DFT results

We ran r2SCAN meta-GGA on cubic KCaWNbO₆ (F4̄3m) and found that its unit cell dimension a is 7.936 Å, its mass density is 6.005 g/cc and its mean nearest-neighbour distance is 2.135 Å.
When orthorhombic ordered Ni₂Ge₀.₇₅Si₀.₂₅ (Pmm2) (-1.5% axial strain in the [010] direction) is calculated with r2SCAN meta-GGA, the unit cell dimension a is 3.969 Å, the b is 4.936 Å, the unit cell dimension c is 6.867 Å, the mass density is 8.834 g/cc, the mean nearest-neighbour distance is 2.336 Å and the minimum distance from Ge to its nearest neighbors is 2.282 Å.
We ran r2SCAN meta-GGA on monoclinic Ta₅NbC₃ (Cm) and found that its unit cell dimension a is 16.18 Å, its b is 3.115 Å, its unit cell dimension c is 4.947 Å, its mass density is 13.77 g/cc, its mean nearest-neighbour distance is 2.188 Å and its β angle of the conventional unit cell is 90.01 degrees.
We ran DFT (PBEsol) on Cr3Fe3Ni2C2 (P-4m2) (-1.6% uniaxial strain along [110]) (remark: doubtful) and found that its unit cell dimension a is 3.711 Å, its unit cell dimension c is 7.485 Å, its mass density is 7.492 g/cc, its mean nearest-neighbour distance is 2.005 Å, its minimum distance from Ni to its nearest neighbors is 2.589 Å and its longest Ni–neighbour distance in the first coordination sphere is 2.683 Å.
When monoclinic Ga₃AlSbPAs₂ (Pm) is calculated with DFT (PBEsol), the unit cell dimension a is 5.707 Å, the b is 4.049 Å, the unit cell dimension c is 8.104 Å, the mass density is 4.777 g/cc, the mean nearest-neighbour distance is 2.435 Å and the β angle of the conventional unit cell is 90.06 degrees.
We ran DFT (PBE) on tetragonal InBN₂ (P4̄m2) (+1% axial strain in the [110] direction) and found that its unit cell dimension a is 2.955 Å, its unit cell dimension c is 4.687 Å, its mass density is 6.236 g/cc, its mean nearest-neighbour distance is 1.795 Å, its minimum distance from B to its nearest neighbors is 1.682 Å and its longest B–neighbour distance in the first coordination sphere is 1.682 Å.
We ran DFT (PBEsol) on monoclinic SnGeSiO₆ (P2) and found that its unit cell dimension a is 5.365 Å, its b is 5.992 Å, its unit cell dimension c is 5.496 Å, its mass density is 3.369 g/cc, its mean nearest-neighbour distance is 1.692 Å and its β angle of the conventional unit cell is 118.4 degrees.
When w-BN (P63mc) is calculated with DFT (PBE), the unit cell dimension a is 2.554 Å, the unit cell dimension c is 4.224 Å, the mass density is 3.453 g/cc, the mean nearest-neighbour distance is 1.567 Å, the minimum distance from N to its nearest neighbors is 1.567 Å and the longest N–neighbour distance in the first coordination sphere is 1.583 Å. In experiments on it, a = 2.553, c = 4.228 Å (wurtzite, XRD) and the density is 3.48 g/cm³ (wurtzite, 300 K).
When cubic Zr₉Mn₇Tl₂In₁₂ (Fm3̄m) is calculated with DFT (PBE), the unit cell dimension a is 13.51 Å.
When orthorhombic InGaAsSb (Pmm2) (-3% isotropic strain within the (001) plane) is calculated with DFT (PBEsol), the unit cell dimension a is 4.158 Å, the b is 4.197 Å, the unit cell dimension c is 6.305 Å, the mass density is 5.754 g/cc, the mean nearest-neighbour distance is 2.552 Å and the minimum distance from As to its nearest neighbors is 2.489 Å.
We ran r2SCAN meta-GGA on orthorhombic PbBiFeTiO₆ (Imm2) and found that its unit cell dimension a is 5.386 Å, its b is 5.397 Å, its unit cell dimension c is 9.170 Å, its mass density is 7.673 g/cc, its mean nearest-neighbour distance is 1.980 Å and its minimum distance from Pb to its nearest neighbors is 2.516 Å.
We ran DFT (PBE) on CoPdSi2 (P21) (-0.8% biaxial strain in the (001) plane) and found that its unit cell dimension a is 4.603 Å, its b is 4.626 Å, its unit cell dimension c is 4.705 Å, its mass density is 7.346 g/cc, its mean nearest-neighbour distance is 2.398 Å and its minimum distance from Co to its nearest neighbors is 2.360 Å.